Calculated properties

Crystal  Case  Theory  Remark  C_Q (e²qQ/h) of ¹⁷O [MHz]
low-density non-crystalline InGaZnO4 (mass density 5.53 g/cm³)  O atom (bonded to 3 In; to 4 In without the defect; 3.29 Å from the defect) at an O vacancy holding two H (charge 0; as two H on metals; the missing O was bonded to 2 In and 2 Zn; nearest metals In at 2.0 Å, Zn at 2.2 Å, In at 2.3 Å, Zn at 2.5 Å and Zn at 3.5 Å)  LAK on r2SCAN geometries  such values missed their lab check; a learned potential made the glass  3.97